DFT results

Calculations on an O atom (bonded to 2 Ga and 1 Zn; 2.48 Å from the defect) at an O vacancy (charge 0; the missing O was bonded to 1 In, 1 Ga and 2 Zn; nearest metals In at 1.5 Å, Ga at 1.8 Å, Zn at 2.2 Å, Zn at 2.7 Å and Ga at 3.5 Å) in amorphous InGaZnO4 (cooled at 3 K/ps) with r2SCAN (remark: such values missed their lab check; a learned potential made the glass; includes a lasting rearrangement of the glass) yield a quadrupole coupling C_Q of ¹⁷O of -3.86 MHz and a field-gradient asymmetry η of 0.77.